Calculations on V2W3O12 (Pbcn) with DFT (PBEsol) yield a polycrystalline longitudinal sound velocity of 4.694 km s⁻¹, a vt (polycrystal) of 2.606 km s⁻¹ and a Debye temperature derived from elastic moduli of 338.5 K.

Calculations on Pb2Ta2O7 (Fd-3m) (on the lattice of Ca2Ta2O7) with MACE-MPA-0 (machine-learned potential) yield a polycrystalline longitudinal sound velocity of 5.791 km s⁻¹, a vt (polycrystal) of 2.835 km s⁻¹ and a Debye temperature derived from elastic moduli of 399.4 K.

With PET-OMat-S (machine-learned potential), we obtain for Rh7Li (Fm-3m) a polycrystalline longitudinal sound velocity of 5.786 km s⁻¹, a vt (polycrystal) of 3.265 km s⁻¹ and a Debye temperature derived from elastic moduli of 451.2 K.

With PET-OMat-S (machine-learned potential), we obtain for CrIr3 (Pm-3m) a polycrystalline longitudinal sound velocity of 5.569 km s⁻¹, a vt (polycrystal) of 3.294 km s⁻¹ and a Debye temperature derived from elastic moduli of 451.7 K.

Calculations on Nb8Ti3AlMo4 (Pm-3m) with MACE-MPA-0 (machine-learned potential) yield a polycrystalline longitudinal sound velocity of 4.952 km s⁻¹, a vt (polycrystal) of 1.848 km s⁻¹ and a Debye temperature derived from elastic moduli of 243.2 K.